First-principles data

| crystal | case | functional | remark | energy barrier measured from the adsorbed state [eV] | apparent activation energy (TS relative to the separated reactants) [eV] | reverse activation barrier measured from the adsorbed final state [eV] | overall energy barrier including desorption (largest rise from any state to a later one) [eV] |
|---|---|---|---|---|---|---|---|
| hydroxylated α-cristobalite SiO₂(101) with 4.9 single silanols per nm² | reaction O-SbCl2* + H2S → O-SbCl(SH)* + HCl (co-reactant's ligand exchange; following O-H* + SbCl3 → O-SbCl2* + HCl; the grafted Sb is bonded to one O of the surface), A = 1.63 nm² per surface cell | ωB97M-V//r2SCAN+rVV10 | r2SCAN+rVV10 missed its lab check on barriers; a higher saddle may lie on the way | 0.91 | 0.48 | 0.26 | 0.91 |